Calculated properties

According to r2SCAN, ScHfRuZn (space group P4mm) has a plasma frequency of 4.00 eV, a rms Fermi velocity of 4.98 ×10⁵ m/s, a resistivity times mean free path of 16.7 ×10⁻¹⁶ Ω m², a lowest plasma frequency of 3.73 eV, a highest plasma frequency of 4.48 eV and a resistivity times mean free path along best axis of 14.4 ×10⁻¹⁶ Ω m².

According to r2SCAN, rhombohedral Mg4ZnSn (space group R-3m, #166) has a plasma frequency of 5.23 eV, a rms Fermi velocity of 8.18 ×10⁵ m/s, a resistivity times mean free path of 15.7 ×10⁻¹⁶ Ω m², a lowest plasma frequency of 5.19 eV, a highest plasma frequency of 5.25 eV and a resistivity times mean free path along best axis of 15.3 ×10⁻¹⁶ Ω m².

According to r2SCAN, monoclinic ZrTiCo (space group P21/m, #11) has a plasma frequency of 2.29 eV, a rms Fermi velocity of 2.03 ×10⁵ m/s, a resistivity times mean free path of 20.7 ×10⁻¹⁶ Ω m², a lowest plasma frequency of 1.74 eV, a highest plasma frequency of 2.71 eV and a resistivity times mean free path along best axis of 15.6 ×10⁻¹⁶ Ω m².

According to r2SCAN, tetragonal Sc2Ti2CSb2 (space group I4/mmm, #139) has a plasma frequency of 2.22 eV, a rms Fermi velocity of 2.56 ×10⁵ m/s, a resistivity times mean free path of 26.7 ×10⁻¹⁶ Ω m², a lowest plasma frequency of 2.16 eV, a highest plasma frequency of 2.25 eV and a resistivity times mean free path along best axis of 26.0 ×10⁻¹⁶ Ω m².

At the r2SCAN level, tetragonal MoPd4 (space group I4/m, #87) shows a plasma frequency of 4.13 eV, a rms Fermi velocity of 3.19 ×10⁵ m/s, a resistivity times mean free path of 10.8 ×10⁻¹⁶ Ω m², a lowest plasma frequency of 4.09 eV, a highest plasma frequency of 4.21 eV and a resistivity times mean free path along best axis of 10.6 ×10⁻¹⁶ Ω m².

According to r2SCAN, fluorite-type SmH2 has a plasma frequency of 4.50 eV, a rms Fermi velocity of 6.52 ×10⁵ m/s and a resistivity times mean free path of 16.0 ×10⁻¹⁶ Ω m².

At the r2SCAN level, YMgPt2Ga2 (space group P-3m1) shows a plasma frequency of 6.01 eV, a rms Fermi velocity of 7.57 ×10⁵ m/s, a resistivity times mean free path of 10.7 ×10⁻¹⁶ Ω m², a lowest plasma frequency of 5.45 eV, a highest plasma frequency of 6.28 eV and a resistivity times mean free path along best axis of 10.4 ×10⁻¹⁶ Ω m².

According to r2SCAN, tetragonal YbMnSb2 (space group P4/nmm, #129) has a plasma frequency of 1.72 eV, a rms Fermi velocity of 2.84 ×10⁵ m/s, a resistivity times mean free path of 68.0 ×10⁻¹⁶ Ω m², a lowest plasma frequency of 0.29 eV, a highest plasma frequency of 2.10 eV and a resistivity times mean free path along best axis of 47.0 ×10⁻¹⁶ Ω m².

According to r2SCAN, rhombohedral Ni2AuSn4 (space group R-3m, #166) has a plasma frequency of 5.75 eV, a rms Fermi velocity of 8.28 ×10⁵ m/s, a resistivity times mean free path of 13.1 ×10⁻¹⁶ Ω m², a lowest plasma frequency of 4.18 eV, a highest plasma frequency of 6.39 eV and a resistivity times mean free path along best axis of 10.6 ×10⁻¹⁶ Ω m².

At the r2SCAN level, monoclinic Rb3Na2AgF9 (space group C2/m, #12) shows a plasma frequency of 0.51 eV, a rms Fermi velocity of 0.50 ×10⁵ m/s, a resistivity times mean free path of 105 ×10⁻¹⁶ Ω m², a lowest plasma frequency of 0.31 eV, a highest plasma frequency of 0.74 eV and a resistivity times mean free path along best axis of 52.0 ×10⁻¹⁶ Ω m².

At the r2SCAN+rVV10 level, tetragonal BaPtAs (space group I41md, #109) shows a plasma frequency of 3.10 eV, a rms Fermi velocity of 4.30 ×10⁵ m/s, a resistivity times mean free path of 23.2 ×10⁻¹⁶ Ω m², a lowest plasma frequency of 2.49 eV, a highest plasma frequency of 3.36 eV and a resistivity times mean free path along best axis of 19.5 ×10⁻¹⁶ Ω m².

At the r2SCAN level, rhombohedral Cu3Pd13S7 (space group R3m, #160) shows a plasma frequency of 2.15 eV, a rms Fermi velocity of 3.61 ×10⁵ m/s, a resistivity times mean free path of 38.9 ×10⁻¹⁶ Ω m², a lowest plasma frequency of 2.11 eV, a highest plasma frequency of 2.23 eV and a resistivity times mean free path along best axis of 36.0 ×10⁻¹⁶ Ω m².

According to r2SCAN, FeNi4Zn5 (space group P4/mmm) has a plasma frequency of 4.75 eV, a rms Fermi velocity of 5.48 ×10⁵ m/s, a resistivity times mean free path of 12.7 ×10⁻¹⁶ Ω m², a lowest plasma frequency of 4.73 eV, a highest plasma frequency of 4.77 eV and a resistivity times mean free path along best axis of 12.5 ×10⁻¹⁶ Ω m².

At the r2SCAN level, orthorhombic W2Ir2PtB5 (space group Imm2, #44) shows a plasma frequency of 3.50 eV, a rms Fermi velocity of 3.85 ×10⁵ m/s, a resistivity times mean free path of 17.6 ×10⁻¹⁶ Ω m², a lowest plasma frequency of 2.41 eV, a highest plasma frequency of 4.17 eV and a resistivity times mean free path along best axis of 13.7 ×10⁻¹⁶ Ω m².

According to r2SCAN, Sc2V4Ga3C3 (space group C2/c) has a plasma frequency of 1.96 eV, a rms Fermi velocity of 1.86 ×10⁵ m/s, a resistivity times mean free path of 26.2 ×10⁻¹⁶ Ω m², a lowest plasma frequency of 1.58 eV, a highest plasma frequency of 2.32 eV and a resistivity times mean free path along best axis of 19.4 ×10⁻¹⁶ Ω m².

At the r2SCAN level, monoclinic Mn4Zn5Ga2 (space group P2/m, #10) shows a plasma frequency of 2.93 eV, a rms Fermi velocity of 3.16 ×10⁵ m/s, a resistivity times mean free path of 19.8 ×10⁻¹⁶ Ω m², a lowest plasma frequency of 2.37 eV, a highest plasma frequency of 3.48 eV and a resistivity times mean free path along best axis of 14.7 ×10⁻¹⁶ Ω m².